gaseous Sb(OH)(OiPr)2⁺, doublet, cation of: hydroxodiisopropoxoantimony / ωB97X-D3(BJ) / zero-point energy: 5.683 eV